Computed values

PBEsol ΔSCF on r²SCAN+rVV10 geometries run on Ru(0001)-(2×2) with 0.25 ML of O in hcp sites, surface Ru atom (bonded to O and 9 Ru, and to 2 C and Ru of the adsorbate; 1.0 Å below the adsorbate-free surface's top heavy atom; one of 3 alike) beside intact adsorbed tricarbonyl(1,3-cyclohexadiene)ruthenium, θ = 0.99 nm⁻² (remark: its lab check passed, but had no case like this) finished: core-level Ru 3d5/2 binding energy (from the Fermi level, calibrated to one measured line) = 280.20 eV, core-level Ru 3d5/2 binding-energy shift (relative to the substrate's own line) = 0.21 eV